According to RPBE//rev-vdW-DF2, Al(CH3)2Cl adsorbed on Al-terminated γ-TiAl(110) precovered with 4.4 N(CH3)2 per nm² (1.37 nm² cell) (remark: the same calculation in rev-vdW-DF2 missed its lab check on clean surfaces) has a surface binding energy of the adsorbate, E_b (negative if bound) of 0.14 eV. At the RPBE//rev-vdW-DF2 level, Rh(acac)(CO)2 adsorbed on Rh(211) precovered with 11.2 H per nm² (1.78 nm² cell, acac: acetylacetonate) (remark: the same calculation in rev-vdW-DF2 missed its lab check on clean surfaces) shows a surface binding energy of the adsorbate, E_b (negative if bound) of -0.34 eV. According to r2SCAN+rVV10, SiHMe3 adsorbed on bare In0.5Ga0.5As(110) (coverage 0.69 per nm², intact) (remark: this method missed its lab check; the alloy is an ordered stand-in) has an adsorption energy, negative when adsorption is favourable of -0.68 eV. According to rev-vdW-DF2//r2SCAN+rVV10, CO adsorbed on Br-terminated Si(100)-(2×1) with one Br per dimer atom (coverage 0.85 per nm², intact) (remark: not checked against measurements) has an adsorption energy, negative when adsorption is favourable of -0.10 eV. At the RPBE//rev-vdW-DF2 level, Al(C2H5)3 adsorbed on Ti-precovered (17.9 nm⁻²) Al-terminated Al3Ti(110) (1.4 nm² cell) (remark: the same calculation in rev-vdW-DF2 missed its lab check on clean surfaces; the program warned about an electronic state; an adsorbed state may be short-lived; it may split as it lands) shows a surface binding energy of the adsorbate, E_b (negative if bound) of -1.79 eV. At the ωB97M-V//r2SCAN+rVV10 level, SiH2Cl2 on fluorine-treated MgO(111), bridging F density 13.1 nm⁻² (coverage 1.09 per nm², intact) (remark: not checked against measurements) shows an adsorption energy, negative when adsorption is favourable of -0.30 eV. At the RPBE-D3//r2SCAN+rVV10 level, hexafluorobutadiene adsorbed on hydroxylated monoclinic HfO2(001), with 7.6 bridging OH per nm² (coverage 0.95 per nm², intact) (remark: not checked against measurements; at best metastable, as a reacted form is lower in r2SCAN+rVV10) shows an adsorption energy, negative when adsorption is favourable of 0.05 eV. At the rev-vdW-DF2 level, CH3NH2 adsorbed on Si-terminated Mo5Si3(110) (remark: this method missed its lab check) shows a surface binding energy of the adsorbate, E_b (negative if bound) of -1.09 eV and a formation energy E_f with respect to gaseous CH4, NH3 and H2 of -0.05 eV. At the RPBE//rev-vdW-DF2 level, HCOOH adsorbed on the (0001) face of ruthenium with an existing adlayer of 2.5 acac/nm² (1.59 nm² cell, acac: acetylacetonate) (remark: the same calculation in rev-vdW-DF2 missed its lab check on clean surfaces) shows a surface binding energy of the adsorbate, E_b (negative if bound) of 0.46 eV. According to r2SCAN+rVV10, GaMe3 adsorbed on AlN(10-10), with one NH2 on each top Al and one H on each top N (coverage 1.08 per nm², intact) (remark: not checked against measurements) has an adsorption energy, negative when adsorption is favourable of -1.08 eV. At the rev-vdW-DF2 level, MoCp2Cl2 adsorbed on Mo(110) precovered with 9.1 O per nm² (1.75 nm² cell) (remark: this method missed its lab check on clean surfaces) shows a surface binding energy of the adsorbate, E_b (negative if bound) of -2.53 eV. According to r2SCAN+rVV10, trisilylamine adsorbed on hydroxylated wurtzite ZnO(0001), with 5.6 bridging OH per nm² (coverage 0.92 per nm², intact) (remark: not checked against measurements; the slab has an unscreened polarization field; at best metastable, as a reacted form is lower in r2SCAN+rVV10; a bond of the surface opens) has an adsorption energy, negative when adsorption is favourable of -1.64 eV. According to ωB97M-V//r2SCAN+rVV10, CH4 on the fully Ge–H terminated Ge(111) surface (coverage 0.80 per nm², intact) (remark: not checked against measurements) has an adsorption energy, negative when adsorption is favourable of -0.11 eV. According to r2SCAN+rVV10//rev-vdW-DF2, Ir(acac)3(ads) on Ir(111) at a precoverage of 23.0 B nm⁻² (1.61 nm² cell, acac: acetylacetonate) (remark: the same calculation in rev-vdW-DF2 missed its lab check on clean surfaces; the layer has a lower arrangement that the search missed; the search may have missed a lower arrangement of the layer) has a surface binding energy of the adsorbate, E_b (negative if bound) of -2.23 eV. At the r2SCAN+rVV10 level, atomic N adsorbed on amorphous Si3N4 with 4.3 F and 4.3 NH per nm² (coverage 0.86 per nm²) (remark: not checked against measurements; one small patch, and a learned potential made the glass; the surface is metastable, as it has a lower form; a bond of the surface opens) shows an adsorption energy, negative when adsorption is favourable of -2.86 eV and an adsorption energy relative to ½ N2 of 1.94 eV. According to RPBE//rev-vdW-DF2, Al(CH3CH(CH2)CH3)2(EtCp) adsorbed on Al-terminated NiAl(100) (remark: the same calculation in rev-vdW-DF2 missed its lab check; a bond is so stretched that an adsorbate may be little more than its pieces; an adsorbate's ring lies on the surface, and has nearly left its metal; some starts fell apart, so it may be short-lived) has a surface binding energy of the adsorbate, E_b (negative if bound) of -0.51 eV and a ΔE_f (vs. Al(s), CH4(g), H2(g)) of 13.97 eV.